Relaxed structures from a DFT study of Ta at the Σ3 (112)[1-10] symmetric tilt grain boundary in fcc Ir

They can include metastable forms and reference structures, such as a clean host or a free molecule. Learned potentials proposed many of the starting structures, and made any amorphous part.

A periodic cell (Ir127Ta), relaxed in r2SCAN with the first 16 atoms held:
128
Lattice="5.4376 6.6597 0 -5.4376 6.6597 0 0 0 25.5687" pbc="T T T"
Ir -0.68 1.606 0.54
Ir -3.399 8.266 0.54
Ir -0.68 8.266 0.54
Ir 2.039 8.266 0.54
Ir -4.758 6.097 1.374
Ir -2.039 6.097 1.374
Ir 0.68 6.098 1.374
Ir 3.399 6.097 1.374
Ir -2.039 2.767 24.195
Ir 0.68 2.768 24.195
Ir -2.039 9.427 24.195
Ir 0.68 9.427 24.195
Ir -3.399 4.936 25.029
Ir -0.68 4.936 25.029
Ir 2.039 4.936 25.029
Ir -0.68 11.596 25.029
Ir -0.68 3.862 2.008
Ir 2.038 3.863 2.006
Ir -0.68 10.523 2.006
Ir 2.039 10.522 2.008
Ir 0.68 1.669 2.839
Ir -2.037 8.33 2.835
Ir 0.683 8.329 2.839
Ir 3.4 8.325 2.838
Ir -3.402 6.105 3.695
Ir -0.68 6.105 3.695
Ir 2.041 6.105 3.695
Ir 4.753 6.105 3.695
Ir -2.04 3.886 4.39
Ir 0.681 3.888 4.388
Ir 0.676 10.548 4.39
Ir -2.04 10.551 4.394
Ir -0.681 1.679 5.218
Ir -3.4 8.343 5.212
Ir -0.681 8.343 5.211
Ir 2.037 8.338 5.218
Ir -4.746 6.129 6.005
Ir -2.041 6.131 6.028
Ir 0.664 6.129 6.005
Ir 3.397 6.131 6.042
Ir -0.677 3.895 6.743
Ir 2.042 3.899 6.743
Ir -0.686 10.559 6.743
Ir 2.033 10.555 6.744
Ir 0.676 1.686 7.57
Ir -2.041 8.329 7.56
Ir 0.679 8.345 7.571
Ir 3.396 8.339 7.572
Ir -3.406 6.138 8.371
Ir -0.678 6.138 8.372
Ir 2.053 6.141 8.408
Ir 4.738 6.141 8.409
Ir -2.042 3.926 9.074
Ir 0.697 3.947 9.069
Ir -2.041 10.586 9.093
Ir 0.659 10.606 9.069
Ir -0.683 1.701 9.939
Ir -3.407 8.346 9.94
Ir -0.684 8.346 9.939
Ir 2.031 8.36 9.94
Ir -4.767 6.138 10.752
Ir 0.683 6.138 10.754
Ir -2.042 6.155 10.779
Ta 3.395 6.215 10.898
Ir -0.674 3.926 11.387
Ir 2.022 3.893 11.397
Ir -0.671 10.553 11.397
Ir 2.026 10.586 11.387
Ir -2.042 8.4 12.242
Ir 0.661 1.726 12.251
Ir 0.691 8.386 12.251
Ir 3.395 8.483 12.278
Ir -2.044 5.028 13.326
Ir 0.682 5.026 13.331
Ir 0.668 11.685 13.331
Ir 3.394 4.989 13.358
Ir -3.402 7.198 14.147
Ir -0.684 7.198 14.147
Ir 2.042 7.187 14.135
Ir 4.747 7.187 14.135
Ir -2.042 2.775 14.828
Ir 0.677 2.77 14.804
Ir -2.042 9.407 14.829
Ir 0.676 9.43 14.804
Ir -3.406 4.974 15.627
Ir -0.683 4.975 15.627
Ir 2.033 4.968 15.639
Ir -0.684 11.627 15.64
Ir -4.763 7.203 16.477
Ir -2.041 7.198 16.481
Ir 0.68 7.203 16.476
Ir 3.397 7.205 16.47
Ir -0.68 2.761 17.189
Ir 2.036 2.76 17.191
Ir -0.682 9.419 17.191
Ir 2.034 9.421 17.189
Ir -2.041 4.977 18.003
Ir 0.676 4.976 18.008
Ir 3.397 4.977 18.006
Ir 0.68 11.636 18.009
Ir -3.402 7.19 18.817
Ir -0.681 7.191 18.817
Ir 2.037 7.191 18.817
Ir 4.755 7.19 18.817
Ir -2.04 2.768 19.537
Ir 0.678 2.768 19.54
Ir -2.041 9.427 19.539
Ir 0.678 9.428 19.54
Ir -3.401 4.983 20.355
Ir -0.682 4.983 20.354
Ir 2.037 4.984 20.355
Ir -0.682 11.644 20.355
Ir -4.759 7.198 21.172
Ir -2.04 7.198 21.171
Ir 0.679 7.198 21.172
Ir 3.397 7.198 21.171
Ir -0.682 2.755 21.874
Ir 2.037 2.755 21.874
Ir -0.682 9.415 21.874
Ir 2.038 9.415 21.874
Ir -2.039 4.988 22.728
Ir 0.679 4.988 22.728
Ir 3.399 4.989 22.728
Ir 0.681 11.648 22.728
Ir -3.4 7.188 23.559
Ir -0.68 7.188 23.559
Ir 2.039 7.187 23.559
Ir 4.757 7.188 23.559

A periodic cell (Ir127Ta), relaxed in r2SCAN with the first 16 atoms held:
128
Lattice="5.4376 6.6597 0 -5.4376 6.6597 0 0 0 25.5687" pbc="T T T"
Ir -0.68 1.606 0.54
Ir -3.399 8.266 0.54
Ir -0.68 8.266 0.54
Ir 2.039 8.266 0.54
Ir -4.758 6.097 1.374
Ir -2.039 6.097 1.374
Ir 0.68 6.098 1.374
Ir 3.399 6.097 1.374
Ir -2.039 2.767 24.195
Ir 0.68 2.768 24.195
Ir -2.039 9.427 24.195
Ir 0.68 9.427 24.195
Ir -3.399 4.936 25.029
Ir -0.68 4.936 25.029
Ir 2.039 4.936 25.029
Ir -0.68 11.596 25.029
Ir -0.679 3.86 2.011
Ir 2.038 3.859 2.003
Ir -0.681 10.519 2.003
Ir 2.037 10.52 2.011
Ir 0.683 1.659 2.838
Ir -2.037 8.327 2.844
Ir 0.68 8.319 2.839
Ir 3.4 8.325 2.843
Ir -3.401 6.097 3.695
Ir -0.68 6.098 3.695
Ir 2.036 6.092 3.701
Ir 4.757 6.092 3.701
Ir -2.04 3.878 4.399
Ir 0.665 3.875 4.366
Ir -2.04 10.539 4.396
Ir 0.692 10.535 4.367
Ir -0.678 1.664 5.219
Ir -3.398 8.325 5.216
Ir -0.685 8.325 5.216
Ir 2.034 8.324 5.221
Ir -4.758 6.116 6.038
Ir -2.041 6.082 6.019
Ir 0.676 6.116 6.039
Ir 3.396 6.101 6.037
Ir -0.679 3.875 6.753
Ir 2.038 3.878 6.755
Ir -0.684 10.538 6.756
Ir 2.033 10.534 6.753
Ir 0.693 1.685 7.558
Ir -2.041 8.327 7.574
Ir 0.662 8.345 7.558
Ir 3.396 8.319 7.57
Ir -3.405 6.105 8.39
Ir -0.679 6.105 8.391
Ir 2.034 6.109 8.399
Ir 4.757 6.108 8.399
Ir -2.041 3.886 9.095
Ir 0.673 3.889 9.093
Ir 0.683 10.549 9.094
Ta -2.041 10.557 9.117
Ir -0.683 1.656 9.947
Ir -3.403 8.311 9.942
Ir -0.685 8.31 9.942
Ir 2.033 8.315 9.947
Ir -4.78 6.097 10.783
Ir -2.042 6.111 10.763
Ir 0.695 6.097 10.784
Ir 3.396 6.123 10.777
Ir -0.68 3.882 11.424
Ir 2.037 3.859 11.438
Ir -0.685 10.519 11.437
Ir 2.033 10.542 11.425
Ir 0.666 1.704 12.246
Ir -2.042 8.366 12.24
Ir 0.687 8.363 12.246
Ir 3.395 8.398 12.26
Ir -2.044 5.07 13.327
Ir 0.667 5.082 13.335
Ir 3.394 5.065 13.33
Ir 0.683 11.741 13.335
Ir -3.402 7.234 14.169
Ir -0.683 7.235 14.169
Ir 2.042 7.234 14.172
Ir 4.749 7.234 14.171
Ir -2.042 2.814 14.8
Ir 0.677 2.814 14.793
Ir -2.042 9.47 14.791
Ir 0.676 9.473 14.794
Ir -3.403 5.008 15.63
Ir -0.684 5.009 15.63
Ir 2.034 5.007 15.629
Ir -0.683 11.666 15.629
Ir -4.76 7.237 16.49
Ir -2.041 7.236 16.489
Ir 0.678 7.237 16.489
Ir 3.397 7.236 16.491
Ir -0.683 2.793 17.183
Ir 2.036 2.792 17.182
Ir -0.682 9.452 17.182
Ir 2.037 9.453 17.183
Ir -2.041 5.003 18.005
Ir 0.678 5.003 18.004
Ir 3.397 5.003 18.004
Ir 0.679 11.662 18.004
Ir -3.401 7.213 18.826
Ir -0.681 7.213 18.825
Ir 2.037 7.214 18.826
Ir 4.756 7.213 18.826
Ir -2.041 2.79 19.535
Ir 0.679 2.789 19.535
Ir -2.041 9.449 19.534
Ir 0.678 9.449 19.535
Ir -3.401 5.001 20.356
Ir -0.681 5.001 20.356
Ir 2.038 5 20.355
Ir -0.682 11.66 20.355
Ir -4.759 7.212 21.177
Ir -2.04 7.212 21.176
Ir 0.678 7.212 21.177
Ir 3.397 7.212 21.177
Ir -0.682 2.767 21.872
Ir 2.038 2.767 21.872
Ir -0.682 9.427 21.872
Ir 2.038 9.427 21.872
Ir -2.038 4.995 22.729
Ir 0.681 4.995 22.729
Ir 3.399 4.995 22.729
Ir 0.681 11.655 22.73
Ir -3.399 7.192 23.562
Ir -0.68 7.191 23.562
Ir 2.039 7.191 23.562
Ir 4.757 7.192 23.562

A periodic cell (Ir127Ta), relaxed in r2SCAN with the first 16 atoms held:
128
Lattice="5.4376 6.6597 0 -5.4376 6.6597 0 0 0 25.5687" pbc="T T T"
Ir -0.68 1.606 0.54
Ir -3.399 8.266 0.54
Ir -0.68 8.266 0.54
Ir 2.039 8.266 0.54
Ir -4.758 6.097 1.374
Ir -2.039 6.097 1.374
Ir 0.68 6.098 1.374
Ir 3.399 6.097 1.374
Ir -2.039 2.767 24.195
Ir 0.68 2.768 24.195
Ir -2.039 9.427 24.195
Ir 0.68 9.427 24.195
Ir -3.399 4.936 25.029
Ir -0.68 4.936 25.029
Ir 2.039 4.936 25.029
Ir -0.68 11.596 25.029
Ir -0.68 3.857 2.022
Ir 2.039 3.858 2.011
Ir -0.681 10.518 2.006
Ir 2.038 10.518 2.011
Ir 0.681 1.658 2.84
Ir -2.037 8.319 2.841
Ir 0.681 8.319 2.841
Ir 3.401 8.318 2.84
Ir -3.403 6.089 3.694
Ir -0.681 6.091 3.693
Ir 2.04 6.089 3.694
Ir 4.756 6.085 3.695
Ir -2.041 3.871 4.395
Ir 0.679 3.871 4.396
Ir -2.038 10.53 4.393
Ir 0.675 10.53 4.393
Ir -0.682 1.659 5.216
Ir -3.399 8.315 5.213
Ir -0.682 8.322 5.22
Ir 2.036 8.315 5.214
Ir -4.761 6.101 6.034
Ir -2.044 6.105 6.026
Ir 0.68 6.106 6.025
Ir 3.397 6.1 6.034
Ir 2.026 3.87 6.725
Ir 2.048 10.529 6.726
Ir -0.682 3.87 6.754
Ir -0.681 10.532 6.764
Ir 0.68 1.652 7.563
Ir -2.041 8.316 7.561
Ir 0.676 8.316 7.562
Ir 3.393 8.312 7.563
Ir -3.403 6.099 8.386
Ir -0.682 6.067 8.364
Ir 2.038 6.099 8.386
Ir 4.755 6.088 8.396
Ir -2.049 3.876 9.085
Ir 0.684 3.877 9.085
Ir -2.033 10.542 9.13
Ir 0.668 10.542 9.13
Ir -0.686 1.653 9.945
Ir -3.39 8.333 9.928
Ir -0.685 8.298 9.917
Ir 2.021 8.333 9.929
Ir -2.04 6.097 10.745
Ir 0.675 6.097 10.745
Ir -4.763 6.122 10.758
Ir 3.398 6.123 10.757
Ir -0.683 3.881 11.425
Ir 2.012 3.874 11.429
Ir 2.059 10.534 11.43
Ta -0.683 10.488 11.496
Ir 0.676 1.708 12.245
Ir -2.07 8.329 12.221
Ir 0.703 8.328 12.22
Ir 3.396 8.367 12.245
Ir -2.053 5.08 13.328
Ir 0.684 5.079 13.328
Ir 3.401 5.102 13.337
Ir 0.668 11.762 13.337
Ir -0.683 7.243 14.159
Ir 4.754 7.243 14.173
Ir -3.394 7.258 14.191
Ir 2.028 7.258 14.191
Ir -2.043 2.827 14.797
Ir 0.677 2.827 14.796
Ir -2.036 9.486 14.78
Ir 0.671 9.487 14.78
Ir -3.391 5.021 15.645
Ir -0.684 5.018 15.626
Ir 2.023 5.022 15.646
Ir -0.684 11.675 15.628
Ir -4.759 7.249 16.497
Ir 3.396 7.248 16.497
Ir -2.038 7.25 16.495
Ir 0.674 7.25 16.495
Ir -0.682 2.802 17.182
Ir 2.04 2.803 17.182
Ir -0.682 9.466 17.18
Ir 2.033 9.462 17.183
Ir -2.041 5.011 18.005
Ir 0.678 5.011 18.005
Ir 3.397 5.011 18.006
Ir 0.677 11.671 18.006
Ir -3.4 7.22 18.83
Ir -0.682 7.222 18.832
Ir 2.037 7.22 18.83
Ir 4.756 7.221 18.828
Ir -2.041 2.796 19.534
Ir 0.678 2.796 19.534
Ir -2.04 9.456 19.534
Ir 0.677 9.456 19.534
Ir -3.4 5.006 20.358
Ir -0.682 5.006 20.353
Ir 2.036 5.006 20.357
Ir -0.681 11.666 20.357
Ir -4.759 7.216 21.178
Ir -2.041 7.216 21.179
Ir 0.678 7.216 21.179
Ir 3.397 7.215 21.178
Ir -0.681 2.772 21.871
Ir 2.038 2.771 21.872
Ir -0.681 9.431 21.873
Ir 2.037 9.431 21.872
Ir -2.039 4.997 22.73
Ir 0.681 4.997 22.73
Ir 3.399 4.997 22.729
Ir 0.681 11.656 22.729
Ir -3.4 7.192 23.563
Ir -0.68 7.193 23.563
Ir 2.039 7.192 23.563
Ir 4.758 7.193 23.561

A periodic cell (Ir127Ta), relaxed in r2SCAN with the first 16 atoms held:
128
Lattice="5.4376 6.6597 0 -5.4376 6.6597 0 0 0 25.5687" pbc="T T T"
Ir -0.68 1.606 0.54
Ir -3.399 8.266 0.54
Ir -0.68 8.266 0.54
Ir 2.039 8.266 0.54
Ir -4.758 6.097 1.374
Ir -2.039 6.097 1.374
Ir 0.68 6.098 1.374
Ir 3.399 6.097 1.374
Ir -2.039 2.767 24.195
Ir 0.68 2.768 24.195
Ir -2.039 9.427 24.195
Ir 0.68 9.427 24.195
Ir -3.399 4.936 25.029
Ir -0.68 4.936 25.029
Ir 2.039 4.936 25.029
Ir -0.68 11.596 25.029
Ir -0.681 3.863 2.007
Ir 2.039 3.862 2.006
Ir -0.68 10.519 2.004
Ir 2.038 10.521 2.005
Ir 0.682 1.664 2.838
Ir -2.037 8.325 2.837
Ir 0.681 8.326 2.838
Ir 3.401 8.323 2.838
Ir -3.399 6.095 3.696
Ir -0.681 6.102 3.699
Ir 2.036 6.096 3.696
Ir 4.756 6.101 3.7
Ir -2.039 3.884 4.388
Ir 0.677 3.884 4.388
Ir -2.04 10.54 4.394
Ir 0.678 10.541 4.394
Ir -0.682 1.67 5.216
Ir -3.409 8.333 5.191
Ir -0.681 8.333 5.217
Ir 2.047 8.333 5.191
Ir -4.756 6.118 6.037
Ir -2.039 6.119 6.031
Ir 0.676 6.119 6.031
Ir 3.392 6.119 6.037
Ir -0.682 3.862 6.739
Ir 2.036 3.887 6.745
Ir 2.039 10.546 6.745
Ir -0.682 10.537 6.753
Ir 0.679 1.672 7.565
Ir -2.041 8.332 7.572
Ir 0.676 8.333 7.572
Ir 3.394 8.331 7.565
Ir -3.382 6.145 8.381
Ir -0.683 6.125 8.402
Ir 2.018 6.145 8.382
Ir 4.756 6.125 8.396
Ir -2.044 3.907 9.084
Ir 0.68 3.908 9.084
Ir -2.041 10.562 9.083
Ir 0.677 10.562 9.084
Ir -0.685 1.677 9.948
Ir -3.403 8.339 9.948
Ir 2.033 8.339 9.949
Ta -0.684 8.328 9.977
Ir -4.752 6.146 10.771
Ir -2.047 6.129 10.765
Ir 0.682 6.129 10.765
Ir 3.388 6.145 10.77
Ir -0.683 3.898 11.401
Ir 2.054 3.884 11.416
Ir 2.016 10.544 11.416
Ir -0.683 10.598 11.399
Ir 0.679 1.734 12.25
Ir -2.061 8.434 12.266
Ir 0.696 8.433 12.267
Ir 3.393 8.394 12.251
Ir 3.392 5.049 13.336
Ir -2.043 5.052 13.323
Ir 0.674 5.052 13.323
Ir 0.677 11.708 13.337
Ir -0.683 7.227 14.143
Ir -3.407 7.21 14.168
Ir 2.04 7.21 14.168
Ir 4.755 7.216 14.156
Ir -2.043 2.795 14.799
Ir 0.677 2.796 14.799
Ir -2.043 9.46 14.819
Ir 0.677 9.46 14.819
Ir -3.397 4.99 15.636
Ir -0.685 4.999 15.625
Ir 2.028 4.99 15.636
Ir -0.684 11.655 15.634
Ir -4.76 7.224 16.483
Ir -2.041 7.225 16.481
Ir 0.677 7.225 16.481
Ir 3.396 7.223 16.483
Ir -0.683 2.781 17.184
Ir 2.035 2.78 17.187
Ir -0.682 9.439 17.195
Ir 2.038 9.439 17.186
Ir -2.041 4.993 18.004
Ir 0.678 4.993 18.003
Ir 3.396 4.993 18.006
Ir 0.678 11.653 18.006
Ir -3.402 7.206 18.821
Ir -0.682 7.205 18.821
Ir 2.037 7.206 18.821
Ir 4.755 7.205 18.821
Ir -2.039 2.782 19.537
Ir 0.677 2.782 19.537
Ir -2.041 9.441 19.538
Ir 0.679 9.441 19.538
Ir -3.4 4.994 20.356
Ir -0.682 4.994 20.354
Ir 2.036 4.994 20.356
Ir -0.682 11.655 20.355
Ir -4.759 7.207 21.173
Ir -2.04 7.207 21.175
Ir 0.678 7.207 21.174
Ir 3.396 7.207 21.174
Ir -0.681 2.763 21.874
Ir 2.037 2.763 21.874
Ir -0.681 9.423 21.872
Ir 2.038 9.423 21.873
Ir -2.039 4.993 22.729
Ir 0.681 4.994 22.729
Ir 3.399 4.993 22.728
Ir 0.68 11.653 22.728
Ir -3.399 7.19 23.559
Ir -0.68 7.191 23.561
Ir 2.038 7.19 23.56
Ir 4.757 7.191 23.56

A periodic cell (Ir127Ta), relaxed in r2SCAN with the first 16 atoms held:
128
Lattice="5.4376 6.6597 0 -5.4376 6.6597 0 0 0 25.5687" pbc="T T T"
Ir -0.68 1.606 0.54
Ir -3.399 8.266 0.54
Ir -0.68 8.266 0.54
Ir 2.039 8.266 0.54
Ir -4.758 6.097 1.374
Ir -2.039 6.097 1.374
Ir 0.68 6.098 1.374
Ir 3.399 6.097 1.374
Ir -2.039 2.767 24.195
Ir 0.68 2.768 24.195
Ir -2.039 9.427 24.195
Ir 0.68 9.427 24.195
Ir -3.399 4.936 25.029
Ir -0.68 4.936 25.029
Ir 2.039 4.936 25.029
Ir -0.68 11.596 25.029
Ir -0.679 3.861 2.006
Ir 2.039 3.861 2.006
Ir -0.681 10.521 2.006
Ir 2.037 10.521 2.006
Ir 0.681 1.664 2.838
Ir -2.037 8.323 2.837
Ir 0.683 8.323 2.838
Ir 3.4 8.325 2.843
Ir -3.4 6.098 3.695
Ir -0.682 6.098 3.695
Ir 2.039 6.098 3.696
Ir 4.754 6.098 3.696
Ir -2.041 3.883 4.385
Ir 0.679 3.882 4.385
Ir -2.041 10.54 4.385
Ir 0.677 10.542 4.385
Ir -0.679 1.67 5.212
Ir -3.398 8.333 5.209
Ir -0.684 8.333 5.209
Ir 2.035 8.33 5.212
Ir -4.76 6.116 6.028
Ir -2.041 6.122 6.034
Ir 0.677 6.116 6.028
Ir 3.397 6.117 6.038
Ir -0.683 3.887 6.731
Ir 2.036 3.883 6.745
Ir -0.682 10.543 6.745
Ir 2.038 10.547 6.732
Ir 0.664 1.674 7.538
Ir 0.689 8.334 7.538
Ir -2.042 8.334 7.562
Ir 3.396 8.331 7.559
Ir -3.397 6.124 8.384
Ir -0.688 6.125 8.385
Ir 2.03 6.125 8.389
Ir 4.761 6.125 8.388
Ir -2.042 3.883 9.061
Ir 0.673 3.906 9.073
Ir -2.042 10.562 9.081
Ir 0.681 10.566 9.073
Ir -0.684 1.686 9.938
Ir -3.408 8.335 9.942
Ir -0.683 8.335 9.943
Ir 2.031 8.345 9.938
Ir -2.043 6.147 10.756
Ir 3.395 6.146 10.768
Ir -4.741 6.175 10.77
Ir 0.656 6.175 10.769
Ir -0.685 3.912 11.397
Ir 2.039 3.909 11.39
Ir -0.689 10.568 11.389
Ir 2.035 10.572 11.397
Ir 0.66 1.746 12.247
Ir 0.692 8.406 12.247
Ir 3.394 8.397 12.246
Ta -2.043 8.417 12.289
Ir 3.394 5.032 13.331
Ir -2.044 5.081 13.318
Ir 0.677 5.051 13.324
Ir 0.672 11.711 13.324
Ir -3.433 7.212 14.166
Ir -0.654 7.212 14.166
Ir 2.033 7.218 14.158
Ir 4.755 7.218 14.158
Ir -2.042 2.799 14.791
Ir 0.675 2.798 14.801
Ir 0.678 9.458 14.801
Ir -2.042 9.472 14.862
Ir -3.397 4.991 15.633
Ir -0.691 4.991 15.633
Ir 2.032 4.992 15.634
Ir -0.682 11.653 15.635
Ir -4.769 7.226 16.507
Ir -2.041 7.23 16.477
Ir 0.686 7.227 16.508
Ir 3.396 7.223 16.484
Ir -0.685 2.781 17.186
Ir 2.026 2.774 17.204
Ir -0.672 9.434 17.204
Ir 2.039 9.441 17.186
Ir -2.041 4.994 18.003
Ir 0.675 4.991 18.007
Ir 3.396 4.992 18.006
Ir 0.68 11.651 18.008
Ir -3.4 7.205 18.827
Ir -0.684 7.205 18.827
Ir 2.037 7.205 18.825
Ir 4.755 7.205 18.825
Ir -2.041 2.781 19.541
Ir 0.675 2.781 19.544
Ir -2.041 9.441 19.544
Ir 0.681 9.441 19.544
Ir -3.4 4.994 20.357
Ir -0.683 4.994 20.357
Ir 2.037 4.994 20.357
Ir -0.682 11.654 20.357
Ir -4.761 7.206 21.178
Ir -2.041 7.206 21.178
Ir 0.679 7.206 21.178
Ir 3.397 7.206 21.173
Ir -0.682 2.762 21.877
Ir 2.037 2.763 21.875
Ir -0.68 9.423 21.875
Ir 2.039 9.421 21.877
Ir -2.039 4.993 22.729
Ir 0.68 4.992 22.73
Ir 3.399 4.994 22.729
Ir 0.68 11.652 22.73
Ir -3.399 7.19 23.561
Ir -0.68 7.19 23.562
Ir 2.038 7.191 23.562
Ir 4.758 7.19 23.563

A slab (Ir127Ta), relaxed in r2SCAN with the first 16 atoms held:
128
Lattice="5.4376 6.6597 0 -5.4376 6.6597 0 0 0 37.24" pbc="T T F"
Ir -2.042 2.775 17.245
Ir 0.677 2.776 17.245
Ir -2.042 9.435 17.245
Ir 0.677 9.435 17.245
Ir -3.402 4.942 18.081
Ir -0.683 4.942 18.081
Ir 2.036 4.942 18.081
Ir -0.683 11.602 18.081
Ir -0.683 1.612 19.157
Ir -3.402 8.273 19.157
Ir -0.683 8.272 19.157
Ir 2.036 8.272 19.157
Ir -4.761 6.105 19.993
Ir -2.042 6.105 19.993
Ir 0.677 6.106 19.993
Ir 3.396 6.105 19.993
Ir -2.045 5.099 6.495
Ir 0.674 5.099 6.495
Ir 3.393 5.099 6.495
Ir 0.674 11.759 6.495
Ir -3.404 7.23 7.21
Ir -0.685 7.23 7.21
Ir 2.034 7.23 7.21
Ir 4.752 7.23 7.21
Ir -2.045 2.769 7.836
Ir 0.674 2.769 7.836
Ir -2.045 9.429 7.836
Ir 0.674 9.429 7.836
Ir -3.405 4.986 8.716
Ir -0.686 4.986 8.716
Ir 2.033 4.986 8.716
Ir -0.686 11.645 8.716
Ir -4.764 7.243 9.528
Ir -2.045 7.243 9.528
Ir 0.674 7.243 9.528
Ir 3.392 7.243 9.528
Ir -0.685 2.788 10.232
Ir 2.033 2.788 10.232
Ir -0.685 9.447 10.232
Ir 2.034 9.447 10.232
Ir -2.044 4.993 11.042
Ir 0.675 4.993 11.042
Ir 3.394 4.993 11.042
Ir 0.675 11.653 11.042
Ir -3.403 7.212 11.854
Ir -0.684 7.212 11.854
Ir 2.034 7.212 11.854
Ir 4.753 7.212 11.854
Ir -2.043 2.789 12.585
Ir 0.676 2.789 12.585
Ir -2.043 9.448 12.585
Ir 0.676 9.448 12.585
Ir -3.404 5.007 13.409
Ir -0.685 5.007 13.409
Ir 2.034 5.008 13.409
Ir -0.685 11.667 13.409
Ir -4.761 7.216 14.216
Ir -2.042 7.216 14.217
Ir 0.677 7.216 14.217
Ir 3.395 7.216 14.216
Ir -0.683 2.772 14.917
Ir 2.035 2.773 14.918
Ir -0.683 9.432 14.917
Ir 2.036 9.432 14.918
Ir -2.042 5.004 15.782
Ir 0.677 5.005 15.782
Ir 3.396 5.004 15.782
Ir 0.677 11.664 15.782
Ir -3.402 7.197 16.611
Ir -0.683 7.197 16.61
Ir 2.036 7.197 16.611
Ir 4.755 7.197 16.608
Ir -0.683 3.868 20.626
Ir 2.037 3.868 20.627
Ir -0.683 10.526 20.624
Ir 2.035 10.527 20.627
Ir 0.679 1.674 21.457
Ir -2.041 8.335 21.453
Ir 0.676 8.335 21.453
Ir 3.394 8.333 21.457
Ir -3.401 6.1 22.319
Ir -0.683 6.107 22.322
Ir 2.034 6.101 22.319
Ir 4.755 6.107 22.324
Ir -2.042 3.89 23.022
Ir 0.676 3.89 23.022
Ir -2.042 10.546 23.023
Ir 0.677 10.547 23.023
Ir -0.685 1.678 23.836
Ir -3.411 8.341 23.806
Ir -0.685 8.339 23.835
Ir 2.042 8.34 23.807
Ir -4.757 6.119 24.658
Ir -2.04 6.119 24.653
Ir 0.673 6.119 24.653
Ir 3.39 6.12 24.658
Ir -0.684 3.863 25.374
Ir 2.037 3.885 25.391
Ir -0.684 10.536 25.393
Ir 2.033 10.545 25.391
Ir 0.675 1.664 26.203
Ir -2.044 8.328 26.196
Ir 0.676 8.327 26.195
Ir 3.393 8.324 26.204
Ir -3.383 6.145 27.002
Ir -0.685 6.127 27.023
Ir 2.014 6.145 27.002
Ir 4.753 6.122 27.013
Ir -2.047 3.918 27.71
Ir 0.677 3.918 27.71
Ir -2.039 10.568 27.721
Ir 0.668 10.568 27.721
Ir -0.685 1.664 28.53
Ir -3.392 8.317 28.537
Ir 2.021 8.318 28.537
Ta -0.685 8.346 28.594
Ir -4.746 6.101 29.388
Ir -2.053 6.085 29.388
Ir 0.685 6.085 29.389
Ir 3.376 6.101 29.388
Ir -0.684 3.898 30.018
Ir 2.06 3.869 30.053
Ir 2.009 10.529 30.053
Ir -0.684 10.58 30.082
Ir 0.657 1.762 30.747
Ir 3.413 8.422 30.747
Ir -2.042 8.427 30.789
Ir 0.673 8.426 30.789
